DFT results

monoclinic zirconium oxide (P2₁/c), N–N complex (N_O–N_O), charge +2, spin 1, on the O site with 3 Zr at a mean 2.09 Å and the O site with 3 Zr at a mean 2.09 Å, about C1 symmetry, nucleus: Zr with 6 O at 2.03 to 2.31 Å and 1 N at 2.35 Å, 3.13 Å from the atom with the most spin by hybrid DFT (HSE06) (remark: the ground state is unsure) => f-projected spin magnetization within the atom's PAW sphere 0.001 electrons